Calculated properties

We ran GGA-PBEsol on the band of the antisymmetric C-H stretch of CH2 bonded to C and Si (mixed with the antisymmetric C-H stretch of CH3 bonded to C; one mode per cell) at the reacting site after the step O-H* + Si(nPr)Cl3 → O-Si(nPr)Cl2* + HCl on hydroxylated α-Al2O3(0001) surface with 15.3 bridging OH groups per nm² (1.4 nm² supercell) (remark: such values missed their lab check in r2SCAN+rVV10; the product may have lower forms) and found that its harmonic vibrational frequency is 3015 cm-1.